{"formula": "LiCuZnSiS4", "sg": "I-4", "xc": "r²SCAN", "shear modulus μ [GPa]": 31, "modulus of elasticity [GPa]": 81}
{"formula": "MnVO4", "sg": "I41md", "xc": "r2SCAN+U", "shear modulus μ [GPa]": 127, "modulus of elasticity [GPa]": 324}
{"formula": "AlCo4Fe2IrPt8", "sg": "P4/mmm", "xc": "r²SCAN", "shear modulus μ [GPa]": 105, "modulus of elasticity [GPa]": 272}
{"formula": "Ge5TeS9", "sg": "P-4", "xc": "r²SCAN", "shear modulus μ [GPa]": 15, "modulus of elasticity [GPa]": 37}
{"formula": "C6Ti7", "sg": "R-3", "xc": "GGA-PBEsol", "shear modulus μ [GPa]": 177, "modulus of elasticity [GPa]": 421}
{"formula": "Lu3Pd4Y4", "sg": "P4/mbm", "xc": "r²SCAN", "shear modulus μ [GPa]": 8, "modulus of elasticity [GPa]": 24}
{"formula": "Cu3Ge4Ni9P2", "sg": "P-62m", "xc": "r²SCAN", "shear modulus μ [GPa]": 55, "modulus of elasticity [GPa]": 150}
{"formula": "NaLi2SF", "sg": "I4/mcm", "xc": "r2SCAN+rVV10", "shear modulus μ [GPa]": 32, "modulus of elasticity [GPa]": 78}
{"formula": "LaYTiO5", "sg": "P21/m", "xc": "r²SCAN", "shear modulus μ [GPa]": 59, "modulus of elasticity [GPa]": 152}
{"formula": "GeO16Sn7", "sg": "Immm", "xc": "r²SCAN", "shear modulus μ [GPa]": 101, "modulus of elasticity [GPa]": 261}
{"formula": "RhIrPt", "sg": "P4/nmm", "xc": "r²SCAN", "shear modulus μ [GPa]": 141, "modulus of elasticity [GPa]": 367}
{"formula": "RuSi", "sg": "P4/nmm", "xc": "r2SCAN+rVV10", "shear modulus μ [GPa]": 97, "modulus of elasticity [GPa]": 254}
{"formula": "AlGeNb3Si2Zr2", "sg": "P41", "xc": "r²SCAN", "shear modulus μ [GPa]": 109, "modulus of elasticity [GPa]": 269}
{"formula": "Cs4Ni2Te5S", "sg": "Pm", "xc": "r2SCAN+rVV10", "shear modulus μ [GPa]": 9, "modulus of elasticity [GPa]": 24}
{"formula": "AlBe2LiS6Zn2", "sg": "Pna21", "xc": "r²SCAN", "shear modulus μ [GPa]": 39, "modulus of elasticity [GPa]": 100}
{"formula": "C17O31S3", "sg": "P1", "xc": "r2SCAN+rVV10", "shear modulus μ [GPa]": 3, "modulus of elasticity [GPa]": 9}
{"formula": "Hg3Te4Zn", "sg": "P-43m", "xc": "r2SCAN+rVV10", "shear modulus μ [GPa]": 15, "modulus of elasticity [GPa]": 41}
{"formula": "Nb5Si3", "sg": "I4/mcm", "measured": "Young's modulus = 330 GPa", "xc": "r²SCAN", "shear modulus μ [GPa]": 113, "modulus of elasticity [GPa]": 285}
{"formula": "BiGa2Mg3Rh6", "sg": "I4/mmm", "xc": "r²SCAN", "shear modulus μ [GPa]": 32, "modulus of elasticity [GPa]": 84}
{"formula": "Cs3B3Te2Se4", "sg": "C2/c", "xc": "r2SCAN+rVV10", "shear modulus μ [GPa]": 10, "modulus of elasticity [GPa]": 25}
{"formula": "AlNb5Sb3", "sg": "P63/mcm", "xc": "r²SCAN", "shear modulus μ [GPa]": 23, "modulus of elasticity [GPa]": 66}
{"formula": "IMo2TaTe5", "sg": "Pmmn", "xc": "r²SCAN", "shear modulus μ [GPa]": 21, "modulus of elasticity [GPa]": 50}
{"formula": "tetragonal BiBrO", "xc": "DFT-LDA", "shear modulus μ [GPa]": 29, "modulus of elasticity [GPa]": 71}
{"formula": "AlCl8Nb", "sg": "P41", "xc": "r2SCAN+rVV10", "shear modulus μ [GPa]": 4, "modulus of elasticity [GPa]": 11}